[r²SCAN+rVV10] free-standing rs-MgO(110) (bulk space group Fm-3m, thickness of 10 cation layers), 2×2 cell, with 5 HF taken up on each face per 50 Å² cell (remark: not checked against measurements): surface stress along the cell's 5.92 Å edge (positive if tensile) = -2.11 N/m, surface stress perpendicular to the cell's 5.92 Å edge (positive if tensile) = -0.07 N/m, magnitude of the shear surface stress along the cell's 5.92 Å edge = 0.00 N/m